Formula, Space group, System, Functional, Remark, Result
a-InGaZnO4 at a low density of 4.75 g/cm³, -, "O atom (neighbours Ga at 1.87 Å (which has 4 O), In at 2.07 Å (5 O), In at 2.24 Å (6 O); 1.81 Å from the defect) at an O vacancy (charge +2; the missing O was bonded to 2 In and 1 Ga; nearest metals Ga at 2.1 Å, In at 2.3 Å, In at 3.2 Å, In at 3.2 Å and Zn at 4.0 Å), spectral broadening 1 eV, measured ZnO peak used as the energy calibration standard", LAK with a full core hole on r²SCAN geometries, such values missed their lab check; a learned potential made the glass; includes a lasting rearrangement of the glass, onset of the O K-edge absorption (where the cross-section reaches 0.25 Mb) 531.37 eV; centroid of the O K-edge absorption (over 528 to 548 eV) 538.36 eV; peak energy of the O K-edge absorption (1st of 4 peaks) 532.9 eV; peak energy of the O K-edge absorption (2nd of 4 peaks) 535.2 eV; peak energy of the O K-edge absorption (3rd of 4 peaks) 537.9 eV; peak energy of the O K-edge absorption (4th of 4 peaks) 546.4 eV
O interstitial in an amorphous In-Ga mixed oxide (In:Ga = 1:5 by moles of metal), -, "site hosting a peroxo group at defect charge 0, each O bound to two Ga (2.00, 2.09 Å for one and 1.87, 1.99 Å for the other), Fermi level at the bottom of the conduction band, with respect to 1/2 O2", HSE06 hybrid DFT, "a learned potential made the glass; not checked against measurements, and a related check on crystals missed; a single hole may be bound too weakly; one site in one model", formation energy (charge -1) 0.35 eV
GaP, -, "Va_{P}-Mg_{Ga} associate, charge -1, spin 1/2, about Cs symmetry, nucleus: P with 4 Ga at 2.35 to 2.38 Å, 2.38 Å from the atom with the most spin, mean of 2 alike", r²SCAN on HSE06 geometries, -, net spin on the atom (in its Voronoi cell) 0.067 electrons
an O vacancy near the interface of HfO2/SiO2 on Si(110), -, "0.8 Å into the amorphous SiO2 from interface 1, the upper (110) face of Si against SiO2, at a site bonded to 2 Si, Fermi level at the VBM of Si, against O2 molecules", HSE06 hybrid DFT, one site in one model; not checked against measurements, formation energy (charge +2) 4.92 eV; formation energy (charge +1) 4.85 eV; formation energy (charge 0) 4.96 eV
α-cristobalite SiO2(101) with 4.9 single silanols per nm² after addition of 1.2 HCl per nm², -, "recoil ejection of H2O from the surface, 1.63 nm² cell, 0 K, initial velocity along the outward normal given to the whole H2O unit, which is anchored by 1 O-Si bond and whose O sits 1.40 Å below the top atom", HSE06 on r²SCAN geometries, not checked against measurements, frozen-atom removal energy (to take neutral H2O far away with every atom frozen) 6.30 eV
N on O's site near the interface of amorphous HfO2 on amorphous InGaZn4O7, -, "0.7 Å into the amorphous HfO2 from interface 2, at a site bonded to 3 Hf", r2SCAN meta-GGA, one site in one model; a metastable level in HSE06; includes a wider rearrangement of the stack; not converged with the cell's size; the same calculation in HSE06 missed its lab check, transition level above valence band of amorphous InGaZn4O7 (+2/+1) 1.01 eV
monoclinic HfO2, No. 14, "Y_{Hf}-La_{Hf} associate, charge -1, spin 1/2, about C1 symmetry, nucleus: Hf with 7 O at 2.01 to 2.33 Å, 2.06 Å from the atom with the most spin", HSE06 hybrid DFT, this charge is never the stable one; the isotropic part lacks core polarization, isotropic ¹⁷⁷Hf hyperfine coupling a -25.3 MHz; axial ¹⁷⁷Hf hyperfine coupling b (A∥ = a + 2b) -1.07 MHz
amorphous In-Ga mixed oxide with a molar In-to-Ga ratio of 1:2, -, "Ga atom (bonded to 4 O; 3.16 Å from the defect) at interstitial H (charge -1; as a hydroxyl; nearest metals Ga at 2.5 Å, Ga at 2.6 Å, In at 2.8 Å, In at 3.0 Å and In at 3.1 Å)", r2SCAN meta-GGA, "such values missed their lab check; a learned potential made the glass; metals trap two of the electrons, and in HSE06 such forms are almost never as stable as charge +1; includes a lasting rearrangement of the glass", quadrupole coupling C_Q of ⁷¹Ga 16.9 MHz; field-gradient asymmetry η 0.29
Ga2O3 with an amorphous structure, -, "reaction Ga-O + NH3 → Ga-NH2 + H-O of one molecule with one Ga-O bond, at a typical 1.88 Å bond making Ga–O–Ga angles of 123° and 136°, target Ga bonded to 4 O, leaving O to 3 Ga", r²SCAN+rVV10, "barely checked against measurements; a learned potential made the glass; other bonds change too; probably about 0.2 eV too low, to judge by coupled cluster on molecules; the search is unsure in glasses with a metal; includes the molecule's move from another atom, where it may react more easily; the attacked bond doesn't fully break", activation barrier (from the molecule's lowest state beside the bond) 1.50 eV
AlH2Cp adsorbed on Al/Ru-terminated RuAl(110), -, -, optB88-vdW//rev-vdW-DF2, "the same calculation in rev-vdW-DF2 missed its lab check on binding energies; an adsorbate's ring lies on the surface, and has nearly left its metal", harmonic free energy of adsorption at 10 Pa (200 °C) -2.61 eV; harmonic free energy of adsorption at 10 Pa (300 °C) -2.31 eV; harmonic free energy of adsorption at 10 Pa (400 °C) -2.02 eV
"4H-SiC(0001), with one OH on each top Si atom", -, "ordered monolayer of the aminosilane C15H35NOSi (O-H* + R-SiMe2(NMe2) → O-SiMe2R* + HNMe2, R = 11-hydroxyundecyl)", optB88-vdW on rev-vdW-DF2 geometries, "not checked against measurements; on the hexagonally stacked one of this polytype's two terraces; a small difference, which magnifies errors; at one density or more, the reference surface relaxed to a lower form", "reaction energy per added molecule (on going from 2.04 to 2.44 per nm², negative if favourable) -1.2 eV"
subsurface interstitial F under the ferromagnetic Co(0001) surface, -, "2.1 F atoms/nm², most stable site 2.15 to 4.3 Å deep", rev-vdW-DF2, -, vibrational frequency of F in the fixed host (lowest of three modes) 403 cm⁻¹; vibrational frequency of F in the fixed host (middle of three modes) 413 cm⁻¹; vibrational frequency of F in the fixed host (highest of three modes) 548 cm⁻¹